First-principles data

With PET-OMat-S (machine-learned potential), we obtain for TaRhNi4 (space group F-43m) a shear modulus (Hill average) of 111.8 GPa, a Young's modulus (Hill average) of 289.7 GPa, an elastic constant C11 of 378.5 GPa, an elastic constant C12 of 164.2 GPa, an elastic constant C44 of 115.1 GPa and a Poisson's ratio (Hill average) of 0.295.
With PET-OMAD-S (machine-learned potential), we obtain for ordered ZnS0.5Se0.25Te0.25 (space group Ama2) a shear modulus (Hill average) of 27.84 GPa, a Young's modulus (Hill average) of 72.81 GPa, a highest zone-centre vibration of the computed cell of 311.6 cm⁻¹, an energy relative to the I-42m order of 11.02 meV/atom, a Poisson's ratio (Hill average) of 0.308 and a longitudinal speed of sound in a polycrystal of 4.476 km/s.
With PET-OMat-S (machine-learned potential), we obtain for MgNiC2 (space group P4/nmm) a shear modulus (Hill average) of 54.91 GPa, a Young's modulus (Hill average) of 145.1 GPa, an elastic constant C11 of 237.9 GPa, an elastic constant C12 of 81.65 GPa, an elastic constant C13 of 79.64 GPa and an elastic constant C33 of 260.7 GPa.
Calculations on TeAsI (space group P3m1) with rev-vdW-DF2 yield a shear modulus (Hill average) of 15.58 GPa, a Young's modulus (Hill average) of 38.70 GPa, an elastic constant C11 of 66.64 GPa, an elastic constant C12 of 17.16 GPa and an elastic constant C13 of 12.29 GPa.